Simulation summary

When BiZrSr$_{2}$O$_{6}$ (space group No. 14) (ε_[010] = -0.75%, uniaxial) is calculated with r²SCAN, the maximum distance from Sr to its first-shell neighbors is 2.970 Å and the mean transverse strain ε$_{trans}$ is 0.227 %. We ran r²SCAN+rVV10 on N (space group P63/mmc) (remark: doubtful) and found that its m$_{h}$* (harmonic average over directions) is 3.333 m_0. We ran EAM (force field) on PtFe$_{7}$ (space group No. 47) and found that its lowest zone-centre optic mode frequency (negative when imaginary) is 76.78 cm⁻¹. We ran r²SCAN on PbSn$_{3}$Ag$_{2}$As$_{6}$ (space group No. 1) and found that its formation energy per atom is 0.0 eV per atom. When GaCd$_{2}$AgS$_{4}$ (space group No. 31) ((001) biaxial strain, ε = -4.5%) is calculated with GGA-PBEsol, the average electron effective mass is 0.12 m_0. We ran GGA-PBEsol on palmierite-type Nb$_{2}$Ba$_{3}$O$_{8}$ and found that its calculated E$_{g}$ (direct) is 4.697 eV. When Ni$_{2}$ZrSb (space group No. 194) is calculated with GGA-PBEsol, the mean atomic volume is 15 Å3/atom. When NiRu$_{5}$Si$_{6}$ (space group No. 12) is calculated with r²SCAN (remark: doubtful: it includes the strain energy of another functional's geometry), the formation energy per atom is -0.5 eV per atom. We ran vdW-DF2 on Fe5PdNi6 (space group Cmmm) (-3% uniaxial strain along [100]) and found that its magnetic moment per atom is 1.4 Bohr magnetons per atom. When In$_{2}$Ni$_{8}$Sb (space group No. 12) is calculated with GGA-PBEsol, the calculated bandgap is 0.0 eV. We ran EAM (force field) on FePdCo (space group No. 44) and found that its polycrystalline shear modulus in the Voigt-Reuss-Hill approximation is 50.31 GPa, its Hill Young's modulus E$_{H}$ is 137.5 GPa, its ν$_{VRH}$ is 0.367, its polycrystalline P-wave velocity is 4.975 km/s, its transverse elastic wave velocity in the polycrystal is 2.281 km/s and its Debye temperature Θ$_{D}$ from the average sound velocity is 328.4 K. When CuNi$_{2}$Pd$_{4}$Co (space group No. 99) ((001) biaxial strain, ε = +2%) is calculated with LDA (remark: doubtful: the k-mesh, or the interpolation on it, may be too coarse), the magnetic moment per atom is 0.5 Bohr magnetons per atom. When Mo$_{2}$Se$_{3}$Te (space group No. 156) is calculated with rev-vdW-DF2, the formation energy per atom is -0.6 eV per atom. When PuK$_{2}$Cl$_{6}$ (space group No. 164) is calculated with HSE, the magnetic moment per atom is 0.4 Bohr magnetons per atom. When C$_{3}$H$_{8}$ClNO$_{4}$ (space group No. 14) (under 4 GPa pressure) is calculated with r²SCAN+D3(BJ)-ATM, the average electron effective mass is 1.40 m_0. When Rb$_{2}$TeCl$_{4}$Br$_{2}$ (space group No. 139) (ε_[110] = +0.8%, uniaxial) is calculated with GGA-PBEsol, the mean atomic volume is 31 Å3/atom.